## amorphous InGaZnO4 generated with a cooling rate of 3 K/ps, O atom (bonded to 1 In and 2 Ga; 2.90 Å from the defect) at interstitial H (charge +1; as a hydroxyl; nearest metals In at 2.5 Å, In at 2.7 Å, In at 2.7 Å, Zn at 2.7 Å and Ga at 2.7 Å)
DFT-r2SCAN results
remark: such values missed their lab check; a learned potential made the glass
nuclear quadrupole coupling constant C_Q of ¹⁷O: 4.81 MHz
EFG asymmetry parameter η: 0.41